{"compound": "Tl2AgGa3Al4S12", "space_group": "P1", "method": "DFT (r2SCAN)", "bulk modulus [GPa]": 25}
{"compound": "rhombohedral Mg9MnO16As2", "space_group": "R-3m, No. 166", "method": "r2SCAN+U+rVV10", "bulk modulus [GPa]": 143}
{"compound": "ScMnRh2", "space_group": "P4/mmm", "method": "DFT (r2SCAN)", "bulk modulus [GPa]": 158}
{"compound": "cubic Sn2Rb2O3", "space_group": "I213, No. 199", "method": "r2SCAN+rVV10", "bulk modulus [GPa]": 28}
{"compound": "tetragonal InLaN2", "space_group": "I-42d, No. 122", "method": "DFT (r2SCAN)", "bulk modulus [GPa]": 107}
{"compound": "orthorhombic WCu2PbO6", "space_group": "Pbca, No. 61", "method": "r2SCAN+U", "bulk modulus [GPa]": 56}
{"compound": "emplectite CuBiS2", "method": "r2SCAN+rVV10", "bulk modulus [GPa]": 61}
{"compound": "tetragonal Zr2Be2Ba4NaB6O18ICl2", "space_group": "P42nm, No. 102", "method": "DFT (r2SCAN)", "bulk modulus [GPa]": 55}
{"compound": "hexagonal Au3GdO6", "space_group": "P63mc, No. 186", "method": "DFT (r2SCAN)", "bulk modulus [GPa]": 73}
{"compound": "tetragonal AgBaN", "space_group": "P42/mmc, No. 131", "method": "r2SCAN+rVV10", "bulk modulus [GPa]": 69}
{"compound": "orthorhombic PoO2", "space_group": "Pbca, No. 61", "method": "DFT (r2SCAN)", "bulk modulus [GPa]": 70}
{"compound": "triclinic NbSI2", "space_group": "P1, No. 1", "method": "r2SCAN+rVV10", "bulk modulus [GPa]": 23}
{"compound": "orthorhombic VCaO3", "space_group": "Pnma, No. 62", "method": "r2SCAN+U", "bulk modulus [GPa]": 185}
{"compound": "trigonal Ga2Zn2ScDy", "space_group": "P3m1, No. 156", "method": "DFT (PBEsol)", "bulk modulus [GPa]": 89}
{"compound": "rhombohedral Ti7N", "space_group": "R-3, No. 148", "method": "DFT (r2SCAN)", "bulk modulus [GPa]": 127}
{"compound": "orthorhombic Sn3Sc2TeO12", "space_group": "Cmmm, No. 65", "method": "DFT (r2SCAN)", "bulk modulus [GPa]": 196}
{"compound": "ReRu2Al3Ge2", "space_group": "P4mm", "method": "DFT (r2SCAN)", "bulk modulus [GPa]": 202}
{"compound": "tetragonal NbTa2B2", "space_group": "P4/mbm, No. 127", "method": "DFT (r2SCAN)", "bulk modulus [GPa]": 264}
{"compound": "Han purple (CuBaSi2O6)", "space_group": "I4/mmm, No. 139", "method": "r2SCAN+U", "bulk modulus [GPa]": 86}
{"compound": "InSbTe3", "space_group": "R3m", "method": "r2SCAN+rVV10", "bulk modulus [GPa]": 30}
{"compound": "monoclinic Ag2Zn2ThSiO12As2", "space_group": "C2/c, No. 15", "method": "DFT (r2SCAN)", "bulk modulus [GPa]": 100}
{"compound": "hexagonal NbTi4CN4", "space_group": "P63/mmc, No. 194", "method": "DFT (r2SCAN)", "bulk modulus [GPa]": 296}
{"compound": "tetragonal AlMg2SbN4", "space_group": "I-4, No. 82", "method": "r2SCAN+rVV10", "bulk modulus [GPa]": 149}
{"compound": "Cu2ZnGeTe4", "space_group": "Pc", "method": "r2SCAN+rVV10", "bulk modulus [GPa]": 57}
{"compound": "Be2SiS4", "space_group": "I-4", "method": "DFT (r2SCAN)", "bulk modulus [GPa]": 71}
{"compound": "BaSr3Be4Si4", "space_group": "P-3m1", "method": "DFT (r2SCAN)", "bulk modulus [GPa]": 57}
{"compound": "tetragonal Cu2Sm3O6", "space_group": "I4/mmm, No. 139", "method": "DFT (r2SCAN)", "bulk modulus [GPa]": 156}
{"compound": "tetragonal GaAgSiS4", "space_group": "I-4, No. 82", "method": "DFT (r2SCAN)", "bulk modulus [GPa]": 44}
{"compound": "trigonal Ga3In4N7", "space_group": "P31, No. 144", "method": "DFT (r2SCAN)", "bulk modulus [GPa]": 160}
{"compound": "monoclinic Sc12Ni3N12H2", "space_group": "P21/m, No. 11", "method": "DFT (r2SCAN)", "bulk modulus [GPa]": 207}
{"compound": "Cu3Ta7O19", "space_group": "P-1", "method": "r2SCAN+U", "bulk modulus [GPa]": 224}
{"compound": "rhombohedral Ac4La3Po8", "space_group": "R-3m, No. 166", "method": "r2SCAN+rVV10", "bulk modulus [GPa]": 44}